{"formula": "Ga2AuNi2", "sg": "P4/mbm", "xc": "r²SCAN", "average Bader volume of Ni [Å³]": 12.0, "average Bader volume of Au [Å³]": 18.5, "average Bader volume of Ga [Å³]": 12.0}
{"formula": "In2Zn3Ag8", "sg": "P2/m", "xc": "r²SCAN", "partial DOS of Ag 4d states at EF per eV and Ag atom": 0.044, "partial DOS of Zn 3d states at EF per eV and Zn atom": 0.005, "partial DOS of In 5s states at EF per eV and In atom": 0.10, "partial DOS of In 5p states at EF per eV and In atom": 0.49}
{"formula": "PdNiScSi3", "sg": "I4/mmm", "xc": "r²SCAN", "calculated electronic band gap [eV]": 0.0}
{"formula": "Sn3Li4S8", "sg": "R-3m", "xc": "r²SCAN", "DOS effective mass md* of the conduction band [m0]": 0.74, "300 K effective density of conduction-band states NC [per cm³]": 1.6e+19, "energy offset of the second conduction band from the first [eV]": 0.00, "hole effective mass mp* [m0]": 1.5, "hole density-of-states effective mass [m0]": 6.6, "Nv at 300 K [per cm³]": 4.2e+20}